formula; space group; system; theory; remark; ionization potential [eV]
NbAlO4; I41md; (1 1 0) slab, 9.1 Å film; DFT (r2SCAN); -; 8.1
MgPSe3; -; Bi on the Se site in a sheet, 1 in 24; DFT (PBEsol); doubtful; 5.2
ordered GaP0.75Sb0.25; I-42m; (1 0 0) slab, 11.2 Å film; DFT (r2SCAN); -; 4.8
ScBiTe3; R3m; sheet, 2 layers; DFT (r2SCAN); doubtful; 5.4
AgKC2; P4/mmm; (1 1 0) slab, 12.0 Å film; DFT (r2SCAN); -; 5.3
Ca6SeTe5; C2/m; (0 1 0) slab, 19.8 Å film; HISS; -; 5.1
Te2As2S; R-3m; sheet, 2 layers; r2SCAN+D3(BJ); -; 4.9
GaZn2PN4; I-4; (1 0 0) slab, 4.5 Å film; hybrid DFT (HSE06); -; 6.1
Rb4FrH5; Immm; (1 0 0) slab, 6.4 Å film; DFT (PBEsol); -; 2.9
Sn2Te5; C2/m; (0 1 0) slab, 10.7 Å film; DFT (r2SCAN); -; 4.7
ordered Mg0.5Zn0.5S; P3m1; (11-20) slab, 3.9 Å film; HSE12; -; 7.5
NiLi2O2; -; (0001) film, about 10 Å thick; OFR2; -; 2.5
Sc2Te3; R-3; (11-20) slab, 10.6 Å film; DFT (r2SCAN); -; 5.7
SrSn2Se3; P-3m1; (10-10) surface, 11.1 Å film; DFT (r2SCAN); -; 4.9
RhNaRb2Br6; -; (10-10) film, about 13 Å thick (on the ordered crystal's own axes), with K for the outermost Rb; MGGAC; -; 6.3
Bi3CuO6; P2/m; (1 1 0) slab, 9.5 Å film; hybrid DFT (HSE06); -; 6.0
LiNa2PSe4; I-4; (1 0 0) slab, 7.1 Å film; hybrid DFT (HSE06); -; 6.4
ZrS2; -; (001) film, about 13 Å thick, with Te for the outermost S; hybrid DFT (HSE06); doubtful: the k-points may have missed a band edge, or a crossing of bands; 5.1
VAlO4; Cmcm; (1 1 0) slab, 13.6 Å film; r2SCAN-L; -; 7.6
orange HgI2; I41/amd; sheet, 1 layer; HISS; -; 7.4
TaYO4; Pmn21; (1 0 0) slab, 3.5 Å film; DFT (r2SCAN); -; 6.1
Mg2CdZnSe4; Cm; (010) surface, 10.4 Å film; DFT-LDA; -; 6.2
double perovskite NiMnLa2O6; P21/c; (0 1 0) slab, 5.4 Å film; HSEsol; -; 6.2
AlKS2; C2/c; (0 0 1) slab, 10.1 Å film; hybrid DFT (HSE06); -; 6.3
SbSeO; -; sheet; DFT-LDA; -; 5.0
In2AgPSe2; I-4m2; (1 0 0) slab, 4.2 Å film; MS1; -; 4.6
CdBeSe2; Pna21; (1 0 0) slab, 13.5 Å film; hybrid DFT (HSE06); -; 6.4
SrHN; I4mm; (1 1 0) slab, 10.6 Å film; DFT-LDA; -; 2.6
GaAl2N3; I-4m2; (100) surface, 7.8 Å film; r2SCAN+D3(BJ); -; 5.7
Ge3SSeTe; Cm; (0 1 0) slab, 9.9 Å film; HSEsol; -; 5.0
antifluorite Rb2O; -; (1 1 0) slab, 4.7 Å film; TM; -; 2.0
AlCuF6; R-3; (11-20) slab, 4.8 Å film; hybrid DFT (HSE06); -; 11.5